First-principles data

compound	space group	case	functional	conduction band minimum below the vacuum level [eV]
antimony trisulfide (Sb2S3)	C2/m, monoclinic	(100) facet, outermost layer S, subsurface Sb and 2 S, from the bulk band edges	HSE06 hybrid DFT	4.14
Ag2Al2TeS3	C2	(110) surface, ending in S over Al, from the bulk band edges	HSE06 hybrid DFT	3.96
C40 chromium disilicide	-	(10-10) facet, outermost layer Cr, subsurface 2 Si, from the bulk band edges	r2SCAN meta-GGA	3.22
Ba2AlS4	P-1	(001) surface, ending in Ba over S, from the bulk band edges	HSE06 hybrid DFT	1.35